First-principles data

Rb2PdAu2(CN)4 [C2/c, monoclinic]; r²SCANh; calculated least direct gap: 3.73 eV; calculated band gap with spin-orbit coupling: 3.68 eV; density: 4.57 g/cm³; energy above competing phases: 252 meV/atom